crystal  symmetry  system  method  CBM depth below vacuum [eV]  experiment
AlBP2  -  nanosheet  PBE0@PBE  3.0  -
(11-20)-oriented La2WO6 surface  No. 148  9.6 Å thin film  HSE06@PBE  2.2  -
(100)-oriented ordered Ge0.5Si0.5O2 surface  No. 4  4.4 Å thin film  PBE+D3(BJ)  4.1  -
zirconium(IV) oxide (ZrO2)  No. 137  (100) slab, 8.9 Å thin film  LDA  2.4  ZrO2 (phase not stated): electron affinity = 2.5 eV